Calculated properties

1. free-standing Hf0.5Zr0.5O2 slab (parent phase: polar orthorhombic Pca21, orientation: (101), cation layers: 8), polar axis c, Hf and Zr in alternate planes, with 1 × (3 O replaced by 2 N) on each face per 37 Å² cell, faces named by its polarization as cut: r2SCAN+rVV10 (remark: not checked against measurements; the film left that phase as it relaxed, and what it became depends on the search) interlayer relaxation between cation layers 7 and 8 relative to the bulk (numbered from the positive polar surface) -18.6 %